Q: What does a mean-field microkinetic model on rev-vdW-DF2 (worse than guessing on published processes) give for thermal ALD of PtSi on Si-terminated PtSi(011) (axes b < a < c) from Pt(CH3)2(cod), then SiH2I2 (doses: 10 Pa for 2 s then 100 Pa for 10 s, with 5 s purges, cod: 1,5-cyclooctadiene) (remark: this model missed its lab check; growth from the precursor alone may be false; the model has no sink for the precursor's carbon, so any that stays limits growth; some by-products' volatility is assumed; saturation is unsure, as dense layers rebuild the surface; no growth of PtSi, with solid SiC favoured; that may be false, as this functional puts deposition too far uphill; not yet steady)?
A: The net GPC (Pt, 100 °C) is 0.00 atoms/nm² and the net GPC (Si, 100 °C) is 0.00 atoms/nm².